Within r2SCAN with spin-orbit coupling, MgZn₂Te₃ [I-4m2, #119] is found to have a split-off energy of the valence edge in r2SCAN of 0.849 eV, a spin splitting at the valence edge in r2SCAN of 0.000 meV, a linear coefficient of the valence edge's spin splitting in r2SCAN of 0.02 eV Å, a share of Rashba's pattern in the valence edge's spins in r2SCAN of 0.00 % and a spin splitting at the conduction edge in r2SCAN of 0.000 meV.

SrSn₃Se₄ [Pm, #6] was studied in r2SCAN+rVV10, where its net magnetic moment equals 0.00 μB/atom.

A (112)-oriented surface of NaLiBa₃Ca₅B₆N₁₂ [Cm, #8] was studied in r²SCAN, where its surface energy equals 1.09 J/m2.

A (021)-oriented surface of GdSc₂₂AlTe₁₂S₂₄ [Pm, #6] was studied in r2SCAN+rVV10, where its surface energy equals 0.51 J/m2.

Within r²SCAN, the (110) surface of pre-perovskite PbTiO3 [I4/m] is found to have an ionization energy of 5.31 eV. Measurements on PbTiO3 (P4mm) find an ionisation energy of 6.9 eV (valence band maximum relative to vacuum).

Within HSE06, Cs₂InBr₅ [Pnma, #62] is found to have a theoretical least direct gap of 3.08 eV and a theoretical band gap with spin-orbit coupling of 3.00 eV.

MgBe₃TeSe₃ [P6₃mc, #186] was studied in r2SCAN+rVV10, where its density equals 4.20 g/cm³ and its cohesive energy equals 3.92 eV/atom.

Within r²SCAN, BaScGe [I4/mmm, #139] is found to have a net magnetic moment of 0.00 μB/atom.

germanium disulphide (GeS₂) [P4₂/nmc, #137] was studied in r2SCAN+rVV10, where its theoretical band gap equals 1.48 eV. In the lab, GeS2 (amorphous) shows an optical gap of 3.2 eV (298 K, approximate).

ZrTe₃O₈ [Ia-3, #206] was studied in HSEsol, where its net magnetic moment equals 0.00 μB/atom.

Ni₄O₃ [P2/m, #10] was studied in r²SCAN, where its largest atomic moment equals 1.56 μB, its magnetisation equals 0.00 T, its size of the spin polarisation at Fermi level equals 0.00 % and its lead of parallel spins over the best other order equals -96 meV per magnetic atom.

A Cuᵢ center in Y₃GaO₆ [Cmc2₁, #36] was studied in the study of a defect (r2SCAN, against HSE06's band edges), where its defect's formation energy in mid-gap, under the growth that favours it equals 2.68 eV and its mid-gap cost of interstitial Cu from its element equals 2.68 eV.

Th₂Pt₂In [P4/mbm, #127] was studied in r²SCAN, where its volume equals 24.1 Å³/atom.

Within r²SCAN, LiV₆O₇ [R-3m, #166] is found to have a formation energy of -2.29 eV/atom.

Within r²SCAN, a (21-31)-oriented surface of SrNi₂In₃ [P6/mmm, #191] (spin polarisation off) is found to have a surface energy of 0.90 J/m2.

Within r²SCAN, Pd₄VMo₇N₆ [R3m, #160] is found to have a volume of 11.6 Å³/atom.

Within PBEsol, Nb₁₁MnSi₂₄ [C222, #21] is found to have a net magnetic moment of 0.00 μB/atom.

Hf₂VSi₂ [P4/mbm, #127] was studied in r²SCAN, where its density equals 9.36 g/cm³, its energy above competing phases equals 37 meV/atom, its cohesive energy equals 6.12 eV/atom and its states at Fermi level equals 0.44 per eV per atom.

Cs₂CuNbTe₄ [Fddd, #70] was studied in r²SCAN, where its shear modulus equals 4 GPa and its Young's modulus equals 12 GPa.

Ni₂InSnO₆ [R3, #146] was studied in r²SCAN, where its largest atomic moment equals 1.49 μB, its magnetisation equals 0.00 T and its lead of parallel spins over the best other order equals -2 meV per magnetic atom.

Within r²SCAN, Pt₄Cu₂ZnAl [P4/mmm, #123] is found to have a net magnetic moment of 0.00 μB/atom.

Ba4Sn2RuO10 [I4/mmm] was studied in r²SCAN, where its theoretical band gap equals 0.00 eV.

NaAcTe₂ [R-3m, #166] was studied in r2SCAN+rVV10, where its density equals 5.77 g/cm³, its energy above competing phases equals -18 meV/atom and its cohesive energy equals 4.13 eV/atom.

Within r²SCAN, Y5Bi18IrO36 [P-3] is found to have a formation energy of -1.74 eV/atom.

A (10-11)-oriented surface of MgZrRh₂ [P6₃/mmc, #194] was studied in r²SCAN, where its surface energy equals 1.59 J/m2.

Cs₂Zr₁₁Al₃Sb₂ [I4/mmm, #139] was studied in r²SCAN, where its net magnetic moment equals 0.00 μB/atom.

Na₃LiBa₄Te₄F₄ [P-42m, #111] was studied in r2SCAN+rVV10, where its shear modulus equals 20 GPa and its Young's modulus equals 50 GPa.

Within the study of adsorption in HSE06+D4 (starting from r2SCAN's structures), the (0001) surface of Ba10Ni5Ta4O30 [R-3m] (slab: large) is found to have an adsorption energy of OH by HSE06+D4 of 2.07 eV.

Li₂CdSe₂ [P4₂/nmc, #137] was studied in r2SCAN+rVV10, where its density equals 4.27 g/cm³, its energy above competing phases equals 55 meV/atom and its cohesive energy equals 3.08 eV/atom.

A V_Mg[0] center in ScMgPt₂ [Fm-3m, #225] was studied in r²SCAN, where its change of the net moment by a vacancy equals 0.00 μB.

Ba₂P₇Br [P2₁/m, #11] was studied in DD-r2SCANH with spin-orbit coupling, where its excess of the least direct gap over the band gap by DD-r2SCANH equals 0.37 eV.

Within r²SCAN, the (10-12) surface of Ta2CP [P63/mmc] is found to have a work function of 3.96 eV.